r2SCAN+rVV10 predicts that the (213) surface of chalcopyrite ZnGeSb2 in I-42d (remark: may be polar) has a surface energy per unit area of 0.77 J/m².
r2SCAN predicts that the (331) face of magnesium iron hexahydride in Fm-3m (no spin) has a surface energy per unit area of 0.87 J/m².
r2SCAN gives the (11-1) face of Be1 C1 N2 in Cc a surface energy per unit area of 1.27 J/m².
r2SCAN+rVV10 gives the (110) face of nitrogen dioxide in Pnma (remark: perhaps lowered by a distortion) a surface energy per unit area of 0.22 J/m².
r2SCAN gives the (112) surface of SiCO4 in I-4 a surface energy per unit area of 1.17 J/m².
r2SCAN+U gives the (10-14) face of Ni1 O8 Se2 Sr1 in R-3 a surface energy per unit area of 0.34 J/m².
r2SCAN+U predicts that the (311) surface of Ni2GeO4 in Fd-3m has a surface energy per unit area of 1.84 J/m².
r2SCAN gives the (11-20) face of Ba1 Ca2 F4 H1 Mn1 P1 in R3m a surface energy per unit area of 0.61 J/m².